First-principles data

Calculations on Ce(CN₂)Cl [P2₁/m] with r²SCAN shifted to the HSE06 gap yield a direct optical absorption onset E_onset at 1 μm⁻¹ of 4.29 eV, a calculated blueshift of the absorption onset from the bandgap of 0.06 eV, a direct optical absorption onset E_onset at 10 μm⁻¹ of 6.11 eV, an α at 589 nm (direct transitions only) of 0.00 per μm and an ideal PCE at 0.5 μm absorber thickness (direct transitions only) of 0.0 %.

Calculations on Li₃SmDy₂S₆ [C2/m] with r²SCAN shifted to the HSE06 gap (remark: 4f levels left out) yield a direct optical absorption onset E_onset at 1 μm⁻¹ of 3.76 eV, a calculated blueshift of the absorption onset from the bandgap of 0.98 eV, a direct optical absorption onset E_onset at 10 μm⁻¹ of 3.83 eV, an α at 589 nm (direct transitions only) of 0.00 per μm and an ideal PCE at 0.5 μm absorber thickness (direct transitions only) of 0.3 %.